Crystal & Symmetry & System & Functional & Remark & Result \\
\hline
indium gallium zinc oxide & P2/m, #10 & pair made of tin replacing indium and an indium-site vacancy, ordered alloy structure & PBE0 & the host may rearrange around Sn_In–v_In(+1); the host may rearrange around v_In(0) & binding energy (positive if they attract) (Sn_In(+1) + v_In(0) → Sn_In–v_In(+1)) 0.24 eV \\
CuAu-I ordered InGaAs2 & P-4m2, #115 & pair made of silicon replacing indium and a hydrogen interstitial, ordered alloy structure & HSE06 & - & binding energy (positive if they attract) (Fermi level at the valence band's top) -0.17 eV; binding energy (positive if they attract) (Fermi level at mid-gap) -0.17 eV; binding energy (positive if they attract) (Fermi level at the conduction band's bottom) 0.44 eV; binding energy (positive if they attract) (between neutral defects) 0.44 eV \\
anatase titanium(IV) oxide & I41/amd, #141 & pair made of niobium replacing titanium and a titanium-site vacancy & HSE06 & the host may rearrange around Nb_Ti–v_Ti(+2); the host may rearrange around v_Ti(0) & binding energy (positive if they attract) (Fermi level at the host's own trapped hole's level) 0.71 eV \\
o-hafnium(IV) oxide & Pca21, #29 & pair made of zirconium replacing hafnium and a hafnium-site vacancy & PBE0 & Zr_Hf–v_Hf(-4) may not be converged; Zr_Hf–v_Hf can rearrange into a lower defect; v_Hf(-4) may not be converged; v_Hf can rearrange into a lower defect & binding energy (positive if they attract) (Zr_Hf(0) + v_Hf(-4) → Zr_Hf–v_Hf(-4)) 0.06 eV \\
wurtzite GaN & P63mc & C on Ga's site next to S on N's site & HSE06 & the host may rearrange around C_Ga–S_N(0) & binding energy (positive if they attract) (C_Ga(+1) + S_N(+1) + 2 e⁻ → C_Ga–S_N(0)) 1.34 eV \\
B4 zinc monoxide & - & pair made of nitrogen replacing oxygen and tin replacing zinc & HSE06 & - & binding energy (positive if they attract) (Fermi level at mid-gap) 1.81 eV; binding energy (positive if they attract) (Fermi level at the conduction band's bottom) 1.72 eV; binding energy (positive if they attract) (between neutral defects) 2.85 eV \\
monoclinic zirconium(IV) oxide & P21/c, #14 & pair made of calcium replacing zirconium and fluorine replacing oxygen & HSE06 & the host may rearrange around Ca_Zr–F_O(+1); the host may rearrange around Ca_Zr(0) & binding energy (positive if they attract) (Ca_Zr(0) + F_O(+1) → Ca_Zr–F_O(+1)) 0.59 eV \\
θ-Al2O3 & C2/m & Hf on Al's site next to a vacancy of Al & HSE06 & v_Al(+2) can rearrange into a lower defect; the host may rearrange around v_Al(+2) & binding energy (positive if they attract) (Fermi level at the valence band's top) -0.56 eV \\
beta-Ga2O3 & C2/m & Ge on Ga's site next to N on O's site & r²SCAN & the host may rearrange around Ge_Ga–N_O(+3) & binding energy (positive if they attract) (Ge_Ga(+1) + N_O(+2) → Ge_Ga–N_O(+3)) -0.89 eV \\
boron nitride & F-43m, #216 & pair made of beryllium replacing boron and a nitrogen-site vacancy & HSE06 & v_N can rearrange into a lower defect & binding energy (positive if they attract) (Be_B(-1) + v_N(+3) → Be_B–v_N(+2)) 2.52 eV; binding energy (positive if they attract) (Be_B(-1) + v_N(+2) → Be_B–v_N(+1)) 1.98 eV; binding energy (positive if they attract) (Be_B(-1) + v_N(+1) → Be_B–v_N(0)) 1.43 eV; binding energy (positive if they attract) (Be_B(-1) + v_N(0) → Be_B–v_N(-1)) 0.90 eV \\
zirconium(IV) silicate & I41/amd, #141 & pair made of fluorine replacing oxygen and a silicon-site vacancy & HSE06 & F_O–v_Si can rearrange into a lower defect; v_Si can rearrange into a lower defect & binding energy (positive if they attract) (F_O(+1) + v_Si(-4) → F_O–v_Si(-3)) 3.27 eV \\
diamond-cubic germanium & - & pair made of substitutional gallium and a fluorine interstitial & HSE06 & - & binding energy (positive if they attract) (Fermi level at the valence band's top) 0.71 eV; binding energy (positive if they attract) (Fermi level at mid-gap) 0.20 eV; binding energy (positive if they attract) (Fermi level at the conduction band's bottom) -0.28 eV; binding energy (positive if they attract) (between neutral defects) 0.95 eV \\